Simulation summary

Within r²SCAN, the Mg2V2O7 (001) surface (space group C2/c, monoclinic) (Mg termination above O) is found to have an outer atoms move out from slab middle (Mg) of -1.08 Å.
Within r²SCAN, a random alloy of Cu3As0.75Sb0.25Se4 (space group I-42m) is found to have a mixing energy of 1.2 meV/atom, an interaction parameter of 0.049 eV per shared site, a density of 5.67 g/cm³ and a volume above Vegard's law of 0.1 %.
H at an interstitial site in Ag2CdSnS4 (space group Pc, monoclinic) (in the growth that favours it most) was studied in r2SCAN+rVV10 with HSE06 band edges, where its formation energy with Fermi level in mid gap equals 1.04 eV.
Within r²SCAN, a random solid solution of Ta0.25Hf0.75B2 (space group P6/mmm, hexagonal) is found to have a formation energy of -1.0 eV per atom.
Si on P's site in SrP2 (space group P21/c) (site 4e at 0.43 0.6 0.28, in the growth that favours it most) was studied in r2SCAN with HSE06 band edges, where its formation energy with Fermi level at valence band top (charge -1) equals 2.34 eV.
Within r2SCAN with HSE06 band edges, a Mg-for-Sc substitution in Ba3Sc4O9 (space group R-3m, rhombohedral) (site 6c at 0 0 0.28) is found to have an emission width at 300 K (electron capture at charge 0) of 0.72 eV.
the AlSbO4 (110) surface (space group I4_1md, tetragonal) (2 O termination above AlSb) was studied in r²SCAN, where its surface energy equals 1.5 J/m².
The (10-11) surface of MoNiP8 (space group P-31c) (ending in half a plane of P over 3 P) was studied in r²SCAN, where its work function equals 5.1 eV.